* wurtzite Al₀.₇₅Sc₀.₂₅N carrying Be on the cation sublattice at 4.17% site occupancy and O on the anion sublattice at 4.17% site occupancy, zero stress, single Al₃₄Sc₁₂Be₂N₄₆O₂ SQS, homogeneous polarization switching via the nonpolar h-BN-like phase: r2SCAN+rVV10 average displacement of the anions with respect to the cations 1.087 Å, Z* of an anion averaged over its travel -2.95 e
* SiCl₃N(CH₃)₂* → N(CH₃)₂* + SiCl₃* on hex. MoSi₂(101̄1) (Si-term.): RPBE//rev-vdW-DF2 (remark: not checked against measurements) ΔrE for separately adsorbed species -0.18 eV
* tetragonal PbTiO₃(001) film (space group P4mm) between two short-circuited MoO₂-terminated SrMoO₃(001) electrodes, thickness 17 cation planes, terminated by PbO, SrMoO₃ in the cubic perovskite structure strained to match the ferroelectric, abrupt junctions, single-domain state: LDA on r2SCAN+rVV10 geometries (remark: the same calculation in r2SCAN+rVV10 missed its lab check; sensitive to the k-mesh; carriers spilled into the film in r2SCAN+rVV10, so barriers and fields reflect a pinned band edge, not the interface; includes any change in the interface's bonding) Φn(P away from electrode) − Φn(P toward electrode) 0.82 eV
* thermal ALD cycle MoF₅/purge/HI/purge/H₂/purge for Mo growth on Mo(110), doses: 10 Pa for 2 s then 100 Pa for 10 s then 100 Pa for 10 s, with 5 s purges: a mean-field microkinetic model on r2SCAN+rVV10//rev-vdW-DF2 (worse than guessing on published processes) (remark: this model missed its lab check; no growth of Mo, with solid MoI2 favoured; that may be false, as this functional puts deposition too far uphill) net number of Mo atoms deposited per unit area per cycle at 100 °C 0.00 atoms/nm²
* otherwise H-passivated Si(110) surface, reaction GeH3* → GeH* + H2(g) (elimination from an adsorbed fragment; the group's H leaves with one of its own H atoms) at two bonded surface atoms (Ge-GeH3 and Ge-H), 1.25 nm² simulation cell: r2SCAN+rVV10 (remark: the surface rearranged as it relaxed) change in the reaction energy on including ZPE, with the products fully separated -0.17 eV
* initially clean Si(100)-p(2×2) with buckled dimers after adsorption of 5.1 Br atoms per nm², in-plane supercell area: 1.18 nm2: r2SCAN+rVV10 (remark: from a provisional projection) initial-state average ICOHP of the back bonds to Si left unbroken, for surface Si that gains 1 added Br neighbours -5.59 eV, mean ICOHP of the intact Si–Si back bonds after modification, for surface Si bonded to 1 added Br -5.27 eV
* gas-phase dissociative ionization e⁻ + SeMe(vinyl) → Se(vinyl) + CH3⁺ + 2 e⁻: CCSD(T)//ωB97X-D3(BJ) (remark: not checked against measurements) thermochemical onset at 0 K 12.41 eV
* yttrium- and gadolinium-doped Pca2_1 HfO₂ with the two dopants on 3.12% and 3.12% of the cation sites respectively and 1.56% of the O sites vacant for charge compensation, fully relaxed, one Hf₃₀YGdO₆₃ special quasirandom structure (SQS), single-domain, x_1 along the long axis and x_3 along P, with P referenced to fluorite: PBEsol (remark: not checked against measurements) elastic stiffness C11 369 GPa, elastic stiffness C22 378 GPa, elastic stiffness C33 373 GPa, elastic stiffness C23 126 GPa, elastic stiffness C13 116 GPa, elastic stiffness C12 147 GPa
* polar orthorhombic (Pca21) HfO2 with Sr on 3.12% of the cation sites and compensating vacancies on 1.56% of the O sites, (111) film at -3% biaxial strain, one quasi-random Hf31SrO63 cell, uniform polarization reversal with oxygen crossing the cation planes, through Pbcm: r²SCAN (remark: not checked against measurements) ferroelectric switching barrier 142.9 meV per formula unit, energy of the switched state referenced to the as-built state, dopants staying on the same sites -2.4 meV per formula unit, Psp (half the switching charge along c) 64.7 μC/cm²
* CoSi (space group P2₁3, No. 198), isolated [100] nanowire with a diameter of 0.78 nm, made, modeled as a periodic Co₁₀Si₁₀ cell of 20 atoms: r²SCAN (remark: magnetic here, unlike the bulk, perhaps spuriously) average relaxation-induced bond strain with respect to the ideal as-cut geometry -1.5 %, greatest width of the nanowire between atomic centres 6.6 Å
* monoclinic HfO₂, Nb-vacancy pair (Nb_{Hf}–v_{O}), at the O site with 3 Hf neighbors (average distance 2.08 Å), spin moment 1 μB in the +2 charge state and 0 μB in the +1 charge state: HISS (remark: a lower electronic state was found; such values missed their lab check) vertical transition energy for radiative electron capture, initial charge state +2 1.12 eV, vertical optical transition energy for electron ionization at q = +1 3.52 eV
* (CH₃)₃CNH(ads) → (CH₃)₃CN(ads) + H(ads) on Al-terminated Al₃Ta(110): r2SCAN+rVV10//rev-vdW-DF2 (remark: the same calculation in rev-vdW-DF2 missed its lab check) intrinsic activation energy of the surface step, from the adsorbed reactant 1.31 eV
* YF3(010), ligand transfer F* + Hacac → acac* + HF, which hands acac to a top Y atom (originally bonded to 8 F), 1.66 nm² cell: rev-vdW-DF2//r2SCAN+rVV10 (remark: r2SCAN+rVV10 missed its lab check on barriers) E(TS) − E(adsorbed state) 0.51 eV, ETS − E_separated reactants -0.57 eV, energy barrier of the back reaction from the adsorbed products 0.18 eV, overall energy barrier, desorption included (largest energy rise from any state to any later state) 1.14 eV
* gas-phase dissociative electron attachment e⁻ + WO2Me → WO2⁻ + CH3: ωB97M-V//ωB97X-D3(BJ) (remark: not checked against measurements) thermochemical onset at 0 K 1.24 eV
* the aqueous cleavage of the Si-O bond of Si(NH2)(OH)2-OSiH3 (a cluster model of silicon oxynitride) by HF, 3 further explicit waters, etchant at 1 mol/L, associative path: ωB97M-V/SMD//B3LYP-D4 (remark: this method missed its lab check) Gibbs free energy of the reactant complex relative to the separated reactants at 25 °C 5.8 kJ mol⁻¹, relative Gibbs energy of TS1 (Si-F formation, 25 °C, separated reactants taken as zero) 10.8 kJ mol⁻¹, Gibbs energy change from the separated reactants to the first intermediate (adduct) at 25 °C -44.2 kJ mol⁻¹, G(TS2) − ΣG(isolated reactants) for the Si–O bond-forming step at 25 °C 1.3 kJ mol⁻¹, free energy of intermediate 2 (an adduct) with respect to the isolated reactants at 25 °C -4.5 kJ mol⁻¹, Gibbs free energy of TS3 (3 H transfers) relative to the separated reactants at 25 °C 31.3 kJ mol⁻¹
* a Si dangling bond (backed by two Si and one Ge) near the interface of HfO2/SiO2 on Si0.75Ge0.25(001) strained to Si, 0.5 Å into the Si0.75Ge0.25 from interface 1, the upper (001) face of Si0.75Ge0.25 against SiO2: HSE06 (remark: one site in one model) integrated spin density in charge state -1 0.00 Bohr magnetons, d_min of the Si atom (bond to Si, q = -1) 2.394 Å, IAO partial charge on Si (charge state -1) -0.27 e
* near-interface trivalent germanium (two Ge back bonds, one O back bond), GeO₂ on Ge(001), 0.9 Å into the Ge from interface 1, total charge -1, reaction: Ge-H + H in a bond of the channel → bare Ge + H2: HSE06 (remark: one path at one site in one model; the bonds that change differ from those named; not checked against measurements) forward activation energy 0.84 eV, Ea,rev 1.16 eV, EFS − EIS -0.32 eV
* Ru(0001) (clean surface), tricarbonyl(trimethylenemethane)ruthenium adsorbed on a full inhibitor layer of butylamine (bound by BuNH2 → C4H10N* + ½ H2; 2.5 per nm²), less one molecule per cell,, surface cell area 1.57 nm², p = 10 Pa: transition-state theory on optB88-vdW//r2SCAN+rVV10 (remark: not checked against measurements; with estimated vibrations) lg θeq for molecular adsorption at 250 °C, with no reactions considered 0.0
* surface reaction Mo(NH₃)F₃(ads) → Mo(NH₂)(HF)F₂(ads) on Mo/N-terminated β-Mo₂N(001): optB88-vdW//rev-vdW-DF2 (remark: this method puts whole depositions too far uphill) ΔrE for separately adsorbed species 0.97 eV
* Br-covered Cu(110) at a coverage of 2.8 Br atoms/nm², starting from the clean surface, in-plane supercell area: 0.72 nm2: r2SCAN+rVV10 Q_Bader (mean) of added Br bound to 2 Cu -0.46 e, r(Br-Cu), average bond length for added Br atoms bonded to 2 Cu 2.363 Å
* TlBi₂ (space group P6/mmm, No. 191), r2SCAN-optimized geometry: r2SCAN + Boltzmann transport with a constant mean free path (remark: this method missed its lab check; without dispersion, so weakly bound layers or chains may lie too far apart; the lattice has imaginary phonons at 295 K in one or more functionals) apparent carrier conc. n_Hall at 295 K (from magnitude of avg. RH) 3.02 ×10²² cm⁻³, carrier Hall mobility normalised to a mean free path of 1 nm at 295 K 1.96 cm² V⁻¹ s⁻¹
* Cu₂O(100) with a bridging OH density of 5.6 nm⁻², as a model of the native oxide on Cu, tetrakis(dimethylamido)hafnium adsorbed on a full inhibitor layer of 3-hexyne (bound by hexyne + H* → C6H11*; 2.8 per nm²), surface cell area 1.43 nm², p = 10 Pa: transition-state theory on optB88-vdW//r2SCAN+rVV10 (remark: not checked against measurements; with estimated vibrations) lg θeq for molecular adsorption at 250 °C, with no reactions considered -8.6
* β-Ga₂O₃, Rh dopant on a Ga site (Rh_{Ga}), 4i Wyckoff site, 6 O neighbours, mean distance 2.00 Å: r2SCAN with HSE06 band edges (remark: such peaks were too low in GaN) PL band maximum ħω_max for radiative capture of a CBM electron in charge state +1 1.68 eV
* clean (110)-oriented RuAl surface, surface Al atom (bonded to 6 Ru and 2 Al, and to F of the adsorbate; level with the adsorbate-free surface's top heavy atom; one of 2 alike) beside reacted NF3 (split into N (on Al and Ru) and 3 × F (on Al and Ru)), at a coverage of 1.00/nm²: r2SCAN ΔSCF on r2SCAN+rVV10 geometries (remark: its lab check passed, but had no case like this; its calibration, in a metal, may not carry over; other products may be lower) Fermi-referenced Al 2p3/2 XPS binding energy calibrated to a single measured peak 72.27 eV